DFT results

Q: What does optB88-vdW//rev-vdW-DF2 give for Ir(hfac)(CO)2* → Ir(hfac)(CO)* + CO* on Ir(211) with 7.7 O atoms nm⁻² preadsorbed (1.82 nm² cell, hfac: hexafluoroacetylacetonate) (remark: the same calculation in rev-vdW-DF2 missed its lab check on clean surfaces' barriers; the barrier may be far too high, as the path may not begin at the reactant's lowest pose)?
A: The activation barrier from the adsorbed reactant is 0.90 eV and the energy of the transition state relative to the gas-phase reactant is -0.74 eV.

Task: estimate the ωB97M-V/SMD//B3LYP-D4 result for the aqueous cleavage of the Si-O bond of Si(OH)2-O in the ring Si(OH)2O(SiH2O)3 (a cluster model of SiO2) by water (helped by NH3) (3 further explicit waters, etchant at 1 mol/L, associative path) (remark: this method missed its lab check).
Answer: electronic energy of the reactant complex relative to the separated reactants -63.4 kJ/mol, electronic energy of the first transition state relative to the separated reactants (Si-O forms and H transfer) -24.8 kJ/mol, electronic energy of the intermediate relative to the separated reactants (adduct) -49.4 kJ/mol, electronic energy of the second transition state relative to the separated reactants (Si-O breaks) -17.4 kJ/mol and electronic energy of the product complex relative to the separated reactants -62.3 kJ/mol

Q: What does HSE06 on r2SCAN geometries give for an O atom (bonded to 1 In, 1 Ga and 2 Zn; 3.18 Å from the defect) at two interstitial H from a split H2 (charge 0; as one H on metal and a hydroxyl; the metals nearest to either H are In at 1.9 Å, Zn at 2.4 Å, Zn at 2.4 Å, Zn at 2.5 Å and Zn at 2.5 Å) in amorphous oxide with a metal composition of In:Ga:Zn = 2:1:2 (remark: such values missed their lab check; a learned potential made the glass)?
A: The quadrupole coupling C_Q of ¹⁷O is 2.55 MHz.

Q: What does RPBE//rev-vdW-DF2 give for the reaction SiH3Br* → SiH2Br* + H* on Si/Ti-terminated C54-TiSi2(131) (axes a < b < c) (remark: it probably has a faster way to split)?
A: The activation barrier from the adsorbed reactant is 0.02 eV and the energy of the transition state relative to the gas-phase reactant is -0.75 eV.

Task: estimate the ωB97X-D3(BJ) result for the gas-phase protolysis TaH3Cp2 + CH3SH → TaH3(CH3S)Cp + CpH.
Answer: Ta-S distance (new bond in the first product) 2.34 Å, Ta-S Mayer bond order (new bond in the first product) 1.15, Hirshfeld charge on the Ta in the first product 0.28 e, H-C distance (new bond in the second product) 1.11 Å and H-C Mayer bond order (new bond in the second product) 0.92

Task: estimate the DFT (r2SCAN) result for substitutional Mn on the Co sublattice at the Σ9 (221)[1-10] symmetric tilt boundary of CaF2-type CoSi2 (Co substitutional site, 0.6 Å off the boundary plane, 1 solute/1.27 nm²) (remark: not checked against measurements; it has split into two defects; the solute relaxes over 1 Å off that site).
Answer: segregation energy from a substitutional site in bulk CoSi2 (negative if bound) -0.65 eV

Q: What does r2SCAN+rVV10 give for a surface Zn atom (bonded to 3 O, and to O of the adsorbate; 1.3 Å below the adsorbate-free surface's top heavy atom) beside adsorbed atomic O on hydroxylated wurtzite ZnO(0001) with a bridging OH density of 5.6 × 10¹⁴ cm⁻² (surface concentration Γ = 0.92 nm⁻²) (remark: the slab has an unscreened polarization field; a bond of the surface opens)?
A: The shortest bond length Zn-O is 1.96 Å, the longest bond length Zn-O is 2.03 Å and the bond length Zn-O (to the adsorbate) is 2.04 Å.

Task: estimate the RPBE at r2SCAN's lattice result for a B dopant on an Al site complexed with a Si dopant on an Al site in AlN (charge -1, C1 symmetry, local vibrational mode: the 3rd highest of 4, mostly of atoms other than the defect's Si and B, in a phonon gap) (remark: its lab check passed, but had no case like this).
Answer: harmonic wavenumber 593 cm-1

Q: What does r2SCAN ΔSCF on r2SCAN+rVV10 geometries give for an O atom (bonded to H and C, and to W of the surface) of intact adsorbed CF3COOH on clean W(110) surface (surface concentration Γ = 0.88 nm⁻²) (remark: its lab check passed, but had no case like this)?
A: The core-level O 1s binding energy (from the Fermi level, calibrated to one measured line) is 533.52 eV.

Q: What does ωB97M-V//r2SCAN+rVV10 give for PH3 on fluorinated α-Al2O3(0001) (5.1 terminal and 5.1 bridging F per nm²) (0.73 intact molecules per nm²) (remark: not checked against measurements)?
A: The adsorption energy (negative if bound) is -0.69 eV.

Task: estimate the hybrid DFT (HSE06) result for C(i) migration in AlAs (path: the lowest for long-range travel, charge -2) (remark: a rival form or path lies close; not checked against measurements).
Answer: lowest principal value of the saddle's elastic dipole less the ground state's orientation average (positive if it expands the crystal) 1.7 eV, middle principal value of the saddle's elastic dipole less the ground state's orientation average (positive if it expands the crystal) 2.9 eV and highest principal value of the saddle's elastic dipole less the ground state's orientation average (positive if it expands the crystal) 5.0 eV

Q: What does LAK on r2SCAN geometries give for an O atom (neighbours Ga at 1.87 Å (which has 4 O), Zn at 1.98 Å (4 O), In at 2.14 Å (5 O), Ga at 2.20 Å (5 O); 2.88 Å from the defect) at an O vacancy with one H 2.5 Å away (charge 0; as H on metal; the missing O was bonded to 3 In; the metals nearest to the vacant site are In at 2.1 Å, In at 2.1 Å, In at 2.2 Å, Zn at 2.9 Å and Ga at 3.5 Å) in non-crystalline InGaZnO4 formed by cooling at 3 kelvin per picosecond (remark: not checked against measurements; a learned potential made the glass; it may ionize in a larger cell; this form is never the stable one in HSE06)?
A: The isotropic ¹⁷O hyperfine coupling is -40.2 MHz, the principal ¹⁷O hyperfine value (smallest in size) is -34.4 MHz, the principal ¹⁷O hyperfine value (middle in size) is -34.6 MHz and the principal ¹⁷O hyperfine value (largest in size) is -51.7 MHz.

Task: estimate the transition-state theory on PBEsol result for a single Co adatom at a close-packed step of Pd(100) (remark: the same calculation in r2SCAN+rVV10 missed its lab check on barriers).
Answer: rate per path of hopping along the step's foot (25 °C) 1.9 s⁻¹, rate per path of hopping along the step's foot (100 °C) 620 s⁻¹, rate per path of hopping along the step's foot (250 °C) 440000 s⁻¹ and rate per path of hopping along the step's foot (400 °C) 1.7e+07 s⁻¹

Task: estimate the rev-vdW-DF2//r2SCAN+rVV10 result for GeH4/chlorinated rutile-TiO2(110) (Cl_t 2.6 nm⁻², Cl_br 2.6 nm⁻²) (coverage 0.87 per nm², reacted: split into GeH2 (on Cl and O) and H2 (unbound), 2 Ge-H bonds opened and 1 H-H bond formed) (remark: not checked against measurements; depends on the slab's thickness; other products may be lower).
Answer: reactive adsorption energy from the gas (negative if exothermic) -0.68 eV

Q: What does hybrid DFT (HSE06) give for a S dopant on an O site complexed with a S dopant on an O site in α-quartz SiO2 in P3_221, #154 (most favourable atomic arrangement for each defect charge) (remark: not checked against measurements)?
A: The transition level above valence band (+2/+1) is 1.52 eV.

Q: What does r2SCAN+rVV10 give for cation-codoped polar orthorhombic ZrO2 containing Sr (6.25% of cation sites) and Mo (6.25% of cation sites) (fully relaxed, single Zr28Sr2Mo2O64 SQS)?
A: The mean Bader charge of Zr is 2.69 e.